Task: estimate the HSE06 on r2SCAN geometries result for a Zn atom (bonded to 4 O; 3.02 Å from the defect) at interstitial H (charge -1; as H on metal; nearest metals Ga at 1.6 Å, Zn at 2.0 Å, Ga at 2.7 Å, Ga at 2.8 Å and Zn at 3.0 Å) in amorphous InGaZnO4 (cooled at 3 K/ps) (remark: such values missed their lab check; a learned potential made the glass; usually not the lowest form at this charge).
Answer: quadrupole coupling C_Q of ⁶⁷Zn -25.5 MHz